Within SevenNet-0 (machine-learned potential), the P_N× defect (site 2 of 2) in tetragonal Ga₄N₃P [No. 121] (supercell size: 32 atoms, reference: pure elements) is found to have a defect formation enthalpy ΔHf of 1.05 eV. The Sc_Ag× defect in tetragonal La₂ScAg [No. 99] (supercell size: 32 atoms, reference: pure elements) was studied in HSE06 (remark: doubtful: it includes the strain energy of another functional's geometry), where its defect formation enthalpy ΔHf equals 0.97 eV. A neutral Cl vacancy in Sn2F3Cl [P213] (24-atom cell, from the pure elements) was studied in PBEsol, where its defect formation enthalpy ΔHf equals 3.40 eV. The Vac_I× defect in orthorhombic CoTeI [No. 59] (supercell size: 24 atoms, reference: pure elements) was studied in LDA (remark: doubtful: it includes the strain energy of another functional's geometry), where its defect formation enthalpy ΔHf equals 3.05 eV. Within MACE-MPA-0 (machine-learned potential), a neutral Pd vacancy (site 2 of 2) in CaYPd6 [P-6m2] (24-atom cell, from the pure elements) is found to have a defect formation enthalpy ΔHf of 1.13 eV. The P_In× defect (site 4 of 4) in triclinic In₄Al₃P₄As₃ [No. 1] (supercell size: 28 atoms, reference: pure elements) was studied in rMS-RPBEl (remark: doubtful: it includes the strain energy of another functional's geometry), where its defect formation enthalpy ΔHf equals 2.32 eV. Within r2SCAN, the Vac_Au× defect in rhombohedral Sr₄AuN₂I [No. 166] (supercell size: 32 atoms, reference: pure elements) is found to have a defect formation enthalpy ΔHf of 0.87 eV. Within optB88-vdW, the Ptᵢ× defect in rhombohedral Pt₃Ag₃Te₈ [No. 166] (supercell size: 28 atoms, reference: pure elements) (remark: doubtful: it includes the strain energy of another functional's geometry) is found to have a defect formation enthalpy ΔHf of -0.18 eV. Within MACE-MPA-0 (machine-learned potential), the Srᵢ× defect in tetragonal Sr₂YRh₄Sb₃ [No. 115] (supercell size: 30 atoms, reference: pure elements) is found to have a defect formation enthalpy ΔHf of 3.04 eV. Within MACE-MPA-0 (machine-learned potential), the Liᵢ× defect in monoclinic Ba₄Bi₂O [No. 11] (supercell size: 28 atoms, reference: pure elements) is found to have a defect formation enthalpy ΔHf of 0.11 eV. The Vac_Te× defect (site 2 of 6) in triclinic Cd₅HgTe₆ [No. 1] (supercell size: 24 atoms, reference: pure elements) was studied in HSE06, where its defect formation enthalpy ΔHf equals 2.04 eV. Within SOGGA11, the Vac_Fe× defect in Yb₂FeS₄ thiospinel (supercell size: 28 atoms, reference: pure elements) (remark: doubtful: it includes the strain energy of another functional's geometry) is found to have a defect formation enthalpy ΔHf of 0.49 eV. Within PET-OMat-S (machine-learned potential), the Vac_Ga× defect (next to 2 Ga) in triclinic Ca₃Ga₃Si [No. 2] (supercell size: 28 atoms, reference: pure elements) is found to have a defect formation enthalpy ΔHf of 1.24 eV. The Vac_Nb× defect in tetragonal Nb₂FePtSn₂ [No. 122] (supercell size: 24 atoms, reference: pure elements) was studied in HSE06 (remark: doubtful: it includes the strain energy of another functional's geometry), where its defect formation enthalpy ΔHf equals 0.11 eV. Within HSE06, the Vac_Ba× defect in orthorhombic BaMgAl₂Si [No. 44] (supercell size: 25 atoms, reference: pure elements) (remark: doubtful: it includes the strain energy of another functional's geometry) is found to have a defect formation enthalpy ΔHf of 2.91 eV. The Vac_Ta× defect in tetragonal TaIr₂Ga [No. 123] (supercell size: 32 atoms, reference: pure elements) was studied in r²SCAN+SOC, where its defect formation enthalpy ΔHf equals 3.10 eV. Within SevenNet-l3i5 (machine-learned potential), the Vac_O× defect (site 3 of 4) in tetragonal Ba₂Ti₅O₉ [No. 123] (supercell size: 32 atoms, reference: pure elements) is found to have a defect formation enthalpy ΔHf of 5.34 eV. Within r2SCAN, a neutral S vacancy in KMgAgS2 [P2/c] (40-atom cell, from the pure elements) is found to have a defect formation enthalpy ΔHf of 3.07 eV. Within HSE06, the Vac_Mg× defect (site 2 of 2) in monoclinic MgZn₂O₃ [No. 6] (supercell size: 24 atoms, reference: pure elements) (remark: doubtful: it includes the strain energy of another functional's geometry) is found to have a defect formation enthalpy ΔHf of 9.03 eV. Within MS1, the Vac_Ta× defect in monoclinic CaTa₂O₆ [No. 12] (supercell size: 36 atoms, reference: pure elements) (remark: doubtful: it includes the strain energy of another functional's geometry) is found to have a defect formation enthalpy ΔHf of 14.12 eV. A neutral Hg-on-Cd antisite (next to 2 S and 2 Te) in CdHgSTe [Pm] (24-atom cell, from the pure elements) was studied in PBEsol, where its defect formation enthalpy ΔHf equals 0.66 eV. Within optB86b-vdW, the Al_Ni× defect (next to 6 Al and 4 Ni) in orthorhombic CaNi₅Al₇ [No. 44] (supercell size: 26 atoms, reference: pure elements) (remark: doubtful: it includes the strain energy of another functional's geometry) is found to have a defect formation enthalpy ΔHf of -0.09 eV. The Vac_Fe× defect in trigonal Sr₃HfFe₂O₉ [No. 164] (supercell size: 45 atoms, reference: pure elements) was studied in r²SCAN+rVV10 (remark: doubtful: it includes the strain energy of another functional's geometry), where its defect formation enthalpy ΔHf equals 7.42 eV. Within MS-PBEl, the Vac_Se× defect (next to 3 Mo) in hexagonal NbMo₃S₄Se₄ [No. 187] (supercell size: 36 atoms, reference: pure elements) (remark: doubtful: it includes the strain energy of another functional's geometry) is found to have a defect formation enthalpy ΔHf of 2.70 eV. Within GAM, the Vac_In× defect (site 1 of 2) in trigonal ScIn₄GaN₆ [No. 143] (supercell size: 36 atoms, reference: pure elements) (remark: doubtful: it includes the strain energy of another functional's geometry) is found to have a defect formation enthalpy ΔHf of 5.23 eV. The Hᵢ× defect in hexagonal Co₇Pd [No. 187] (Co-rich limit, 24-atom supercell) was studied in PET-OMat-S (machine-learned potential), where its defect formation enthalpy ΔHf equals 0.06 eV. Within r2SCAN, the Sb_Br× defect in cubic Ca₃SbBr₃ [No. 221] (supercell size: 28 atoms, reference: pure elements) is found to have a defect formation enthalpy ΔHf of 4.40 eV. Within MACE-MPA-0 (machine-learned potential), the Vac_C× defect in orthorhombic Ti₃CS [No. 63] (supercell size: 30 atoms, reference: pure elements) is found to have a defect formation enthalpy ΔHf of 2.15 eV. Within r2SCAN, a neutral Pd vacancy in Ca2PdH4 [I4/mmm] (35-atom cell, from the pure elements) is found to have a defect formation enthalpy ΔHf of 1.70 eV. Within PBEsol, the In_Au× defect (site 4 of 4) in tetragonal Au₉CuIn₂ [No. 123] (supercell size: 24 atoms, reference: pure elements) (remark: doubtful) is found to have a defect formation enthalpy ΔHf of 0.00 eV. A neutral Se vacancy in CdZn5S3Se3 [R3] (24-atom cell, from the pure elements) was studied in AM05 (remark: doubtful: it includes the strain energy of another functional's geometry), where its defect formation enthalpy ΔHf equals 3.02 eV. The Vac_Se× defect (site 2 of 4) in orthorhombic NbW₂ReSe₈ [No. 44] (supercell size: 24 atoms, reference: pure elements) was studied in PET-OMAD-S+D3(BJ) (machine-learned potential), where its defect formation enthalpy ΔHf equals 2.80 eV.